Calculated properties

full-Heusler ZrNi2Sn, (110) slab, 8.8 Å film by r²SCAN -> ⟨dNN⟩ 2.603 Å, film thickness t from the outermost nuclear positions 6.950 Å, shortest interatomic distance d_min 2.581 Å
AsNbO4 in P-1, freestanding sheet, 2 layers by rVV10 -> calculated min. direct gap 2.921 eV
ZrAuIn in P-62m, (10-10) slab, 6.2 Å film by LDA -> electronic density of states near the Fermi level (within about 0.2 eV) 1.048 states/eV per atom
B3AlNP3 in Amm2 by GGA-PBEsol -> Debye temperature (elastic) 941.4 K